Calculated properties

## InGaZnO<sub>4</sub> in a low-density amorphous state at 5.24 g/cm³, O atom (neighbours Ga at 1.87 Å (which has 4 O), Ga at 1.89 Å (4 O), Zn at 1.96 Å (4 O)), defect-free quenched configuration #2, spectral broadening 1 eV, measured ZnO peak used as the energy calibration standard
r²SCAN with half a core hole results
remark: such values missed their lab check; a learned potential made the glass
O K-edge absorption onset at a cross section of 0.25 Mb: 532.60 eV
centre of gravity of the oxygen K-edge X-ray absorption spectrum over 528–548 eV: 539.40 eV
position of the 1st of 3 absorption peaks at the O K edge: 534.7 eV
E<sub>peak</sub> (O K-edge XAS, 2nd of 3 peaks): 539.4 eV
O K-edge absorption peak energy (3rd of 3 peaks): 542.1 eV

## monoclinic ZrO2 (P21/c), Os on Zr's site, net spin 2 μB at charge +2 and 3 μB at charge +1
HISS results
remark: a lower electronic state was found; the carrier changes its orbital on the way; the host also self-traps holes; from an extrapolated curve; such barriers missed their lab check, and real ones can be far lower
height of the crossing point above the initial-state minimum in the configuration coordinate diagram, hole capture at q = +1: 0.00 eV

## amorphous InGaZnO_x (In/Ga/Zn molar ratio 1/4/1), Ga atom (bonded to 4 O; to 5 O without the defect; 2.12 Å from the defect) at an O vacancy holding one H (charge +1; as H on metal; the missing O was bonded to 3 Ga; nearest metals Ga at 1.8 Å, Ga at 2.0 Å, Ga at 2.1 Å, Ga at 2.8 Å and Ga at 3.4 Å)
DFT (r2SCAN) results
remark: not checked against measurements; a learned potential made the glass; without the cell's charged background, about 0.2 eV higher per unit of positive charge; with the core hole its sign may differ
initial-state gallium 1s core-electron binding energy minus its mean value in the film without defects: 0.66 eV
initial-state Ga 1s core-level binding energy shift relative to the same atom in the defect-free structure: 0.55 eV

## isolated neutral H–Bi atom pair, lowest-energy state found, separate α and β spatial orbitals
scalar-relativistic r²SCAN results
⟨S²⟩ value at R = 0.7 Å: 2.01
⟨S²⟩ value at R = 0.8 Å: 2.01
⟨S²⟩ value at R = 0.9 Å: 2.01
⟨S²⟩ value at R = 1 Å: 2.01
⟨S²⟩ value at R = 1.1 Å: 2.01
⟨S²⟩ value at R = 1.2 Å: 2.01

## amorphous In-Ga-Zn oxide (In:Ga:Zn = 4:2:3), Ga atom (bonded to 4 O at 1.83 to 1.87 Å), defect-free, quenched sample 5
DFT (r2SCAN) results
remark: such values missed their lab check; a learned potential made the glass
C_Q (e²qQ/h) of ⁷¹Ga: -9.0 MHz
η<sub>Q</sub>: 0.78

## the gas-phase dissociation CuF(vtms)⁻ → CuF⁻ + SiMe3(vinyl), vtms: vinyltrimethylsilane
ωB97M-V//ωB97X-D3(BJ) results
remark: not checked against measurements
ΔE of dissociation at 0 K: 1.26 eV

## Ca-Hf co-doped wurtzite GaN with 16.7% Ca and 16.7% Hf on the cation sites, σ = 0, single SQS configuration, Ga<sub>32</sub>Ca<sub>8</sub>Hf<sub>8</sub>N<sub>48</sub>
r²SCAN+rVV10 results
effective coordination number (ECN) of N: 3.6
mean interatomic distance from N to its bonded neighbors: 1.994 Å

## amorphous InGaZnO_x (In/Ga/Zn molar ratio 1/3/2), O atom (bonded to 2 In, 1 Ga and 1 Zn; 2.69 Å from the defect) at interstitial H (charge -1; as a hydroxyl; nearest metals Zn at 2.4 Å, In at 2.7 Å, Ga at 2.7 Å, Zn at 2.7 Å and In at 2.8 Å)
LAK on r²SCAN geometries results
remark: such values missed their lab check; a learned potential made the glass; metals trap two of the electrons, and in HSE06 such forms are almost never as stable as charge +1; includes a lasting rearrangement of the glass; the sign means little, as η is near 1
C_Q (e²qQ/h) of ¹⁷O: 2.90 MHz

## gaseous [Ga(NCO)3]2
PBE0-D3(BJ) results
shortest center-to-ligand Ga-N distance: 1.808 Å
longest Ga–N distance from central atom to ligand: 1.987 Å
intrinsic atomic orbital charge on the central Ga: 1.17 e
QTAIM charge on the central Ga: 1.89 e
r(M···M) between the two central atoms: 2.979 Å

## non-crystalline In-Ga oxide of metal composition In:Ga = 2:1, Ga atom (with a share of the trapped electrons; neighbours O at 1.84, 1.90 and 1.96 Å; nearest metal In at 2.68 Å; 4.01 Å from the defect) at interstitial H (charge -1; as a hydroxyl; nearest metals In at 2.5 Å, Ga at 2.5 Å, In at 2.6 Å, In at 2.6 Å and In at 2.9 Å)
LAK on r²SCAN geometries results
remark: such values missed their lab check; a learned potential made the glass; it may ionize in a larger cell; metals trap two of the electrons, and in HSE06 such forms are almost never as stable as charge +1; includes a lasting rearrangement of the glass; the sign means little, as η is near 1
C_Q (e²qQ/h) of ⁷¹Ga: -17.6 MHz
η<sub>Q</sub>: 0.80

## SiO<sub>2</sub> (amorphous), one Cl2 molecule, most stable location in one simulation box, center-to-nearest-atom distance in undisturbed glass: 3.09 Å, shortest contact: Cl···O 3.11 Å
r²SCAN on r²SCAN+rVV10 geometries results
remark: not checked against measurements; a learned potential made the glass
E(host + dissolved gas) − E(host) − E(free gas): -0.20 eV

## ring-opening step cyclo[C(C)CCHCHCH]* → CCHCHCHCC* on Al/Ni-terminated NiAl(110)
harmonic transition-state theory on rev-vdW-DF2 results
remark: this method missed its lab check on barriers
base-10 logarithm of the forward reaction rate constant in s⁻¹ at 200 °C: 7.1
base-10 logarithm of the forward reaction rate constant in s⁻¹ at 300 °C: 8.3
base-10 logarithm of the forward reaction rate constant in s⁻¹ at 400 °C: 9.1
log10 of the reverse rate coefficient in s⁻¹ at 300 °C: 8.6

## amorphous In-Ga-Zn oxide (In:Ga:Zn = 3:1:2), In atom (bonded to 4 O and 1 H; to 5 O without the defect; 2.02 Å from the defect) at an O vacancy holding one H (charge +1; as H on metal; the missing O was bonded to 3 In and 1 Zn; nearest metals Zn at 1.8 Å, In at 2.1 Å, In at 2.5 Å, In at 2.6 Å and Zn at 3.6 Å)
LAK on r²SCAN geometries results
remark: such values missed their lab check, which had only other elements; a learned potential made the glass
indium-115 quadrupolar coupling C_Q: 138 MHz

## film of HfO<sub>2</sub> on SiO<sub>2</sub>-covered Si(001), O atom (bonded to 2 Si at 1.65 to 1.66 Å with an angle of 137°; 2.4 Å from the defect's centre; 0.1 Å into the Si from the Si/SiO2 interface at the channel's upper face) at a Si dangling bond (backed by two Si and one O) with added Br (charge 0; 0.2 Å into the Si from the Si/SiO2 interface at the channel's upper face) in a stack
hybrid DFT (HSE06) results
remark: one small model of the interface
net charge on O from ground-state IAO population analysis: -0.89 e

## (3-aminopropyl)triethoxysilane adsorbed on Si(100)-(2×1), with one Cl on each dimer atom, molecular adsorbate, areal density 0.42 nm⁻²
RPBE-D3//r²SCAN+rVV10 results
remark: not checked against measurements
E<sub>ad</sub> (negative values indicate attraction to the surface): -0.62 eV

## isolated neutral Ge–Rb atom pair, lowest-energy state found, separate α and β spatial orbitals
scalar-relativistic r²SCAN results
twice the total spin projection (2S_z) at 0.7 Å: 3
twice the total spin projection (2S_z) at 0.8 Å: 1
twice the total spin projection (2S_z) at 0.9 Å: 1
twice the total spin projection (2S_z) at 1 Å: 1
twice the total spin projection (2S_z) at 1.1 Å: 1
twice the total spin projection (2S_z) at 1.2 Å: 1

## LiTaO3 (R3c), LiNbO3-type structure, in shear on (01-12) along [0-111], other stresses relaxed
DFT (r2SCAN) results
elastic strain energy per atom at a shear strain of 1.4%: 0.6 meV per atom
elastic strain energy per atom at a shear strain of 3.5%: 3.7 meV per atom
elastic strain energy per atom at a shear strain of 7%: 14.7 meV per atom
elastic strain energy per atom at a shear strain of 10.5%: 33.0 meV per atom
elastic strain energy per atom at a shear strain of 14%: 58.4 meV per atom
elastic strain energy per atom at a shear strain of 17.5%: 89.2 meV per atom

## N-Si2 dangling bond near the polar Al<sub>0.25</sub>Ga<sub>0.75</sub>N/Si<sub>3</sub>N<sub>4</sub> interfaces, 2.4 Å into the amorphous Si3N4 from interface 2, the N face, (000-1), of Al0.25Ga0.75N against Si3N4, total charge 0, reaction: N• + H2 → N-H + H
RPBE results
remark: one path at one site in one model; an end point may not be fully relaxed; not checked against measurements
forward barrier height: 0.88 eV

## a single Rh adatom on Mo(110)
r²SCAN+rVV10 results
nearest-neighbor Mo distance at the lowest-energy site: 2.43 Å
vertical distance above the outermost atom of the clean surface, at the minimum-energy site: 1.83 Å
q<sub>Bader</sub> at the most stable adsorption site: -0.66 e
abs(m<sub>s</sub>) of the adatom from Hirshfeld partitioning, lowest-energy adsorption site: 0.00 μB

## interstitial-site C at the 70° asymmetric boundary joining (10 -6 -4 1) and (8 -6 -2 -9) grain surfaces in Ru (hcp), rank 79 among 94 sites, lowest MLIP energy first, solute density 0.99 nm⁻²
DFT (PBEsol) results
remark: not checked against measurements
segregation energy relative to the most stable bulk Ru site (negative = bound): 0.12 eV

## the gas-phase dissociative ionization e⁻ + Sn(CH2SiMe3)Cl3 → SnCl3⁺ + CH2SiMe3 + 2 e⁻
r²SCAN-D4//ωB97X-D3(BJ) results
remark: not checked against measurements
thermodynamic threshold energy at 0 K: 11.48 eV

## decomposition of chemisorbed or physisorbed CH<sub>3</sub>CHNCH<sub>3</sub> to surface-bound CH<sub>3</sub>CNCH<sub>3</sub> and H on Al/Sc-terminated Al<sub>3</sub>Sc(111)
rev-vdW-DF2 results
d(C–H) at the transition state for the bond being cleaved: 1.59 Å
absolute value of the transition-state imaginary frequency, frozen slab: 831 1/cm
net adsorbate charge at the transition state from Bader analysis: -1.70 e
change in forward activation energy on including zero-point energy: -0.14 eV

## a-Al<sub>2</sub>O<sub>3</sub>/a-InGa<sub>3</sub>Zn<sub>2</sub>O<sub>8</sub> interface with a nearby oxygen vacancy, at a depth of 6.5 Å in amorphous InGa<sub>3</sub>Zn<sub>2</sub>O<sub>8</sub> from interface 2, with 1 Ga, 2 In and 1 Zn nearest neighbors, E<sub>F</sub> = E<sub>VBM</sub> of a-InGa<sub>3</sub>Zn<sub>2</sub>O<sub>8</sub>, relative to molecular O<sub>2</sub>
hybrid DFT (HSE06) results
remark: one site in one model; a nearby site is lower; a lower state of another sort isn't counted; not converged with the cell's size; a lower structure may be missing; not checked against measurements
formation energy, charge state +2: -1.40 eV

## zinc-blende silicon carbide, silicon vacancy defect, 3C polytype, charge +1, spin 1/2, about C2v symmetry, nucleus: Si with 4 C at 1.86 to 1.90 Å, 3.72 Å from the atom with the most spin, mean of 4 alike
r²SCAN on HSE06 geometries results
remark: a lower, rearranged state exists; the state is in doubt; may be spin-contaminated; the isotropic part lacks core polarization
Fermi-contact hyperfine coupling a for silicon-29: -16.3 MHz
anisotropic HF interaction constant b for ²⁹Si (defined by A∥ = a + 2b): -0.73 MHz